First-principles data

HSE06 run on Ti6Bi2P, thin (10-10)-oriented layer, about 12 Å thick (on the ordered crystal's own axes), with Zr for the outermost Ti finished: computed band gap = 0.00 eV
r2SCAN run on K3Ta2BiO9 in P-3m1, No. 164, tantalum-site tungsten, 1 in 4 finished: net spin moment of the cell = 1 μB, largest spin moment on one atom = 0.219 μB
HISS run on PdZnF6 (11-20) in R-3, No. 148, 12.5 Å film finished: computed smallest direct gap = 3.787 eV
PBEsol run on Pd5HgSe in P4/mmm, No. 123, neutral native palladium interstitial, 28-atom cell, from the pure elements finished: formation energy = 1.31 eV
PBEsol run on IrRhNi2 in I-4m2 finished: density of states within about 0.2 eV of the Fermi level = 1.283 states/eV per atom, mean Fermi velocity = 2.993 10⁵ m/s, shear modulus (Hill average) = 135.8 GPa, Young's modulus (Hill average) = 352.5 GPa, elastic constant C11 = 400.7 GPa, elastic constant C12 = 242.8 GPa
r2SCAN+SOC run on Ti5In11 in P4mm, Zn substituting for In (site 6 of 7), 1 in 22 (remark: doubtful: it includes the strain energy of another functional's geometry) finished: substitution energy = 0.07 eV
mBEEF run on NiPtBi2 (11-20) in P-3m1, No. 164, 10.7 Å film (remark: doubtful: it includes the strain energy of another functional's geometry) finished: surface energy = 0.74 J/m2
r2SCAN run on Rh2Pt4In3Sn5 in Pm, No. 6 finished: formation energy = -0.50 eV/atom